When Co substituting for Si at the asymmetric 61.9° grain boundary (1 -5 5)/(-7 -1 1) (Σ17) in fluorite CoSi2 (lowest-energy configuration found, 1.98 antisites/nm²) is calculated with RPBE (remark: not checked against measurements; may depend on the cell's size), the mean segregation energy E_seg per antisite atom referenced to a substitutional site in bulk CoSi₂ (negative = favorable) is -1.57 eV. When S substituting for Co at the coincidence interface of Si-terminated CoSi2(111) with Ta-terminated WC-type TaN(0001) (A = 0.86 nm² per solute, coincidence lattice of 7:12 surface meshes, azimuthal rotation 10.9°, TaN strained by -2.2% and -2.2%) is calculated with RPBE (remark: not checked against measurements; an idealized interface, with no sites tried inside the TaN), the energy of the solute at its most stable segregation site minus that on a substitutional site in bulk CoSi₂ is -0.24 eV.